First-principles data

HSEsol gives triclinic Sn2TaSb3O12 [P1] (remark: doubtful: it includes the strain energy of another functional's geometry) a SnSb2O6–SnTa2O6 mixing energy (C2/c endmembers as reference) of -14.50 meV per atom.